* Fe5B2Sb (I4/mcm, #140): r2SCAN largest atomic moment 2.63 μB, magnetisation 0.00 T, size of the spin polarisation at Fermi level 0.00 %, lead of parallel spins over the best other order -17 meV per magnetic atom